Formula; Space group; Case; Method; Remark; Result
metathesis reaction AlH(CH3)2 + AlCl3 → AlH(CH3)Cl + Al(CH3)Cl2 in the gas phase; -; -; collision theory for hard spheres 5 Å across; "not checked against measurements; no saddle was found, and the real rate may be far lower"; "log10 of the upper-bound bimolecular rate constant in cm³/(molecule·s) at 100 °C (high-pressure limit) -9.5; log10 of the upper-bound bimolecular rate constant in cm³/(molecule·s) at 200 °C (high-pressure limit) -9.4; log10 of the upper-bound bimolecular rate constant in cm³/(molecule·s) at 300 °C (high-pressure limit) -9.4; log10 of the upper-bound bimolecular rate constant in cm³/(molecule·s) at 400 °C (high-pressure limit) -9.3"
gas-phase ion-pair formation e⁻ + AsPhCl2 → AsPhCl⁺ + Cl⁻ + e⁻; -; -; B2GP-PLYP-D3(BJ)//ωB97X-D3(BJ); not checked against measurements; E_th (thermochemical, 0 K) 7.11 eV
gaseous GeEt3; -; name: triethylgermanium; binary-encounter-Bethe (BEB) theory on Hartree-Fock orbitals with an ωB97M-V threshold; not checked against measurements; "total ionisation cross section σ_ion for 8 eV electrons 0.221 Å²; total ionisation cross section σ_ion for 10 eV electrons 0.646 Å²; total ionisation cross section σ_ion for 12 eV electrons 1.41 Å²; total ionisation cross section σ_ion for 15 eV electrons 3.16 Å²; total ionisation cross section σ_ion for 20 eV electrons 7.74 Å²; total ionisation cross section σ_ion for 30 eV electrons 14.4 Å²"
Σ3 (11-1)/(-1-15)[1-10] asymmetric tilt grain boundary in rock-salt ZrN; -; -; PBEsol + Landauer transport; "the same calculation in r2SCAN missed its lab check on pure metals' clean boundaries; a lower structure may exist"; "RA 1.85 fΩ m²; mean probability of electron backscattering into the (11-1) grain for incidence from that grain 68.7 %; mean probability of electron backscattering into the (-1-15) grain for incidence from that grain 66.2 %; G/A (Landauer) 0.3655 ×10¹⁵ S/m²"
Si-doped monoclinic HfO2 (P21/c) with 6.25% of cation sites substituted; -; clamped to the polar phase's (111) plane at +3% biaxial strain, in its own lowest orientation, one quasi-random Hf30Si2O64 cell; r²SCAN; not checked against measurements; "average low-frequency dielectric constant at constant strain 19.5; zero-frequency out-of-plane permittivity, strain-clamped, with long axis roughly 55° and twofold axis roughly 55° from the film normal and the normal in the obtuse monoclinic angle 18.8; mean electronic dielectric constant 4.56; minimum principal static dielectric constant (clamped, constant strain) 16.1; middle principal static relative permittivity at fixed strain 20.8; largest principal static dielectric constant at fixed strain 21.6"
SrAg2Si2; #139; (001) top surface, current in that plane and perpendicular to [100], single crystal with fully diffuse surfaces; r2SCAN + a Boltzmann size-effect model; "not checked against measurements; its bulk resistivity comes from a calculation that missed its lab check"; "square-wire resistivity at 295 K and 5 nm linewidth 48.0 μΩ cm; square-wire resistivity at 295 K and 10 nm linewidth 29.7 μΩ cm; square-wire resistivity at 295 K and 20 nm linewidth 20.3 μΩ cm"
amorphous InGaZnO4 generated with a cooling rate of 270 K/ps; -; O atom (bonded to 2 Ga and 1 Zn at 1.80 to 1.97 Å), defect-free, quenched sample 3; r²SCAN; "such values missed their lab check; a learned potential made the glass"; "oxygen-17 quadrupolar coupling C_Q 5.12 MHz; η_Q 0.34"
bare TiN(100); -; "reaction MoOF4 → MoOF3* + F* at a full inhibitor layer of acetylacetone (enol) (bound by Hacac → C5H7O2* + ½ H2; 3.4 per nm²), less one molecule per cell,, 1.78 nm² cell"; optB88-vdW//r2SCAN+rVV10; not checked against measurements; activation energy E_a referenced to the adsorbed state 0.10 eV
WBe12; #139; r2SCAN structure; r2SCAN + SOC + Boltzmann transport with a constant mean free path; the same calculation in r2SCAN missed its lab check; "apparent carrier density 1/(e·abs(⟨R_H⟩)) at 295 K 7.57 ×10²² cm⁻³; Hall mobility at 295 K normalized to a 1 nm mean free path 0.335 cm²/Vs"
bare Ge(100) slab with buckled Ge–Ge dimers in p(2×2) periodicity; -; GeH4 adsorbed, 1.28 nm² cell, gas at 10 Pa; transition-state theory on r2SCAN+rVV10; -; log10 of the equilibrium fractional coverage by the intact molecule at 250 °C, ignoring reactions -7.1
*CH3OH → *CH3O + *H on Mo(110) predosed with fluorine to 7.1 atoms nm⁻²; -; 1.12 nm² cell; optB88-vdW//rev-vdW-DF2; "the same calculation in rev-vdW-DF2 missed its lab check on clean surfaces' barriers; the barrier may be too high, as the path starts above the reactants' lowest state; the layer rearranges into a higher form than its reference, and a lower one may exist"; "activation barrier relative to the adsorbed reactant 0.64 eV; reverse activation barrier from the separately adsorbed products 1.71 eV; change in transition-state energy from the clean surface, with both energies relative to the gas 0.25 eV"
a-SiO2 surface terminated by 4.1 Si-CH3 nm⁻²; -; reaction MoOCl4 → MoOCl4* (with its Mo=O added across a bond of the surface's Si, which opens), 1.45 nm² cell; rev-vdW-DF2//r2SCAN+rVV10; "r2SCAN+rVV10 missed its lab check on barriers; an unconfirmed saddle; may include the release of crowding strain; one patch of a glass that a learned potential made; the slab may have a lower form"; "activation energy E_a referenced to the adsorbed state 1.41 eV; TS energy relative to separated reactants 0.89 eV"
bixbyite In2O3; Ia-3; interstitial Au, in the lowest form on its migration path; PBEsol; not checked against measurements; "lowest diagonal component of the elastic dipole tensor in its principal axes, for charge state +3 and a Fermi level at the valence band edge (positive if it swells the crystal) 16.1 eV; middle principal elastic dipole moment at charge +3, Fermi level at VBM (sign convention: positive expands the crystal) 22.1 eV; largest principal elastic dipole component, q = +3, Fermi level referenced to and set at the VBM (positive sign for lattice dilation) 24.6 eV"
F interstitial in amorphous Ga-Zn-O (Ga:Zn = 2:1); -; at a site where it rests at charge -1 as a fluoride ion, with F bonded to Ga at 1.99 Å, Zn at 2.07 Å, Zn at 2.40 Å, Fermi level at the conduction band minimum, against ½F2; HISS; "a learned potential made the glass; not checked against measurements; one site in one model"; formation energy at charge -1 -4.24 eV
hydrogen interstitial close to the amorphous Al2O3/amorphous InGaZn4O7 interface; -; 3.9 Å into the amorphous InGaZn4O7 from interface 2, bonded to 1 O at charge +1, bonded to 1 In + 1 Zn at charge -1; HISS; "one site in one model; one charge is only metastable; includes a wider rearrangement of the stack; its depth differs with its charge; the same calculation in HSE06 missed its lab check"; thermodynamic charge-state transition energy (+1/0) measured from the valence band top of amorphous InGaZn4O7 5.40 eV
amorphous HfO2 with 6.7×10¹⁴ OH/cm²; -; "reaction C3H9Si* + H2O → C3H10OSi + H* at a full inhibitor layer of (dimethylamino)trimethylsilane (bound by SiMe3(NMe2) + H* → SiC3H9* + C2H7N; 2.5 per nm²), 1.19 nm² cell, gas at 10 Pa"; transition-state theory on optB88-vdW//r2SCAN+rVV10; "r2SCAN+rVV10 missed its lab check on layers' densities and losses; a higher saddle may lie on the way; one patch of a glass that a learned potential made; with estimated vibrations"; log10 k_fwd (k_fwd in s⁻¹, adsorbed reactant) at 250 °C -4.1